First-principles data

LDA run on Ba3CdF8 (Pm-3m, No. 221) (remark: doubtful: the cell and its end members may not have kept one structure) finished: ΔE_mix vs. Fm-3m CdF2 and Fm-3m BaF2 = 54.35 meV per atom